[LAK on r2SCAN geometries] amorphous In-Zn oxide (In:Zn = 1:1), O atom (bonded to 2 In and 2 Zn; 3.16 Å from the defect) at interstitial H (charge -1; as a hydroxyl; nearest metals Zn at 2.5 Å, In at 2.6 Å, In at 2.7 Å, Zn at 2.8 Å and In at 2.8 Å) (remark: such values missed their lab check; a learned potential made the glass; it may ionize in a larger cell; metals trap two of the electrons, and in HSE06 such forms are almost never as stable as charge +1; includes a lasting rearrangement of the glass): nuclear quadrupole coupling constant C_Q of ¹⁷O = 2.27 MHz